mohite (dicopper tin trisulfide) was studied in r²SCAN, where its magnetic moment equals 0.00 Bohr magnetons per atom.
Within HSE06+D3, Cu2HfCl6 (R-3) is found to have a magnetic moment of 0.00 Bohr magnetons per atom.
Within r2SCAN+rVV10, tetragonal HgIn₂SiSe₄S₂ (No. 81) is found to have a magnetic moment of 0.00 Bohr magnetons per atom.
Within HSE, rhombohedral Pb₂HfSnO₆ (No. 146) is found to have a magnetic moment of 0.00 Bohr magnetons per atom.
trigonal LiTa₂S₆ (No. 162) was studied in r2SCAN+D4, where its magnetic moment equals 0.00 Bohr magnetons per atom.
Within r²SCAN, trigonal RbTi₂N₃ (No. 164) is found to have a magnetic moment of 0.00 Bohr magnetons per atom.
wurtzite magnesium telluride (No. 186) was studied in HSE, where its magnetic moment equals 0.00 Bohr magnetons per atom.
Within r2SCAN+rVV10, monoclinic Cu₃In₂GaSe₆ (No. 5) is found to have a magnetic moment of 0.00 Bohr magnetons per atom.
monoclinic CaMn(PO₄)₂ (No. 12) was studied in r2SCAN+U, where its magnetic moment equals 0.00 Bohr magnetons per atom.
Mg3Mo7O24 (P21) was studied in r2SCAN+U, where its magnetic moment equals 0.00 Bohr magnetons per atom.
Cs2MgGeTe4 (I-42m) was studied in HSE06+D3, where its magnetic moment equals 0.00 Bohr magnetons per atom.
Within r²SCAN, orthorhombic MgGa₂GeP₄ (No. 31) is found to have a magnetic moment of 0.00 Bohr magnetons per atom.